Calculated properties

## ordered Ge0.75Si0.25 (P3m1, #156)
PBEsol results
lowest q = 0 optical phonon frequency ν_opt (minus sign if imaginary): 51.76 cm⁻¹

## Sb2Se2Te, nanosheet, in-plane strain: +3%, biaxial
SevenNet-0 (machine-learned potential) results
lowest q = 0 optical phonon frequency ν_opt (minus sign if imaginary): 24.05 cm⁻¹

## Sr2HfTiO6 (Pmm2, #25)
PBEsol results
lowest q = 0 optical phonon frequency ν_opt (minus sign if imaginary): -140.1 cm⁻¹

## α-LiFeO2-type LiInO2
PBEsol results
lowest q = 0 optical phonon frequency ν_opt (minus sign if imaginary): 125.9 cm⁻¹
average electronic part of the relative permittivity: 4.411
direction-averaged n(0): 2.100
extraordinary minus ordinary refractive index: -0.011

## Al2B3N4P (Imm2, #44)
PBE results
lowest q = 0 optical phonon frequency ν_opt (minus sign if imaginary): 208.8 cm⁻¹

## K2CdHgCl6 (P4/mmm)
SevenNet-l3i5 (machine-learned potential) results
lowest q = 0 optical phonon frequency ν_opt (minus sign if imaginary): -39.99 cm⁻¹

## Cu2CdZnO4 (P4/mmm, #123)
AM05 results
lowest q = 0 optical phonon frequency ν_opt (minus sign if imaginary): 91.91 cm⁻¹

## HfZrW2Nb2 (Imm2, #44)
SevenNet-0 (machine-learned potential) results
lowest q = 0 optical phonon frequency ν_opt (minus sign if imaginary): 29.51 cm⁻¹